Computed values

r2SCAN+rVV10 predicts that YTh$_{3}$ in Pm-3m has a bulk modulus K of 52 GPa.
linear response in r2SCAN gives dizirconium silicide (Zr$_{2}$Si) in I4/mcm an electron-phonon mass enhancement parameter λ at the r2SCAN level, after any spin-orbit coupling correction of 0.23.
r²SCAN predicts that ZnAlPS in Pmn2$_{1}$ (temperature: 300) has a r2SCAN-BTE phonon thermal conductivity at room temperature, maximised over all directions of 18.92 W/m·K, an average LTC at room temperature excluding isotope scattering, from r2SCAN Boltzmann transport calculations of 18.08 W/m·K, a four-phonon contribution to the total scattering rate of heat-carrying phonons at room temperature (BTE, r2SCAN) of 8.1 %, a phonon mean free path at which the normalized cumulative κ$_{L}$ reaches 0.5 (BTE with r2SCAN, T = 300 K) of 346.4 nm, a lattice thermal conductivity κ$_{a}$ at room temperature from r2SCAN BTE calculations of 18.92 W/m·K and a lattice contribution to the thermal conductivity along b at room temperature (Boltzmann transport, r2SCAN meta-GGA) of 16.24 W/m·K.
r²SCAN predicts that Y$_{4}$Ga$_{2}$O in Cmce has a ρ of 5.26 g cm⁻³, an energy relative to competing phases of 69 meV/atom, a cohesive energy (E$_{coh}$) of 4.89 eV/atom and a total DOS at the Fermi energy of 0.24 per eV per atom.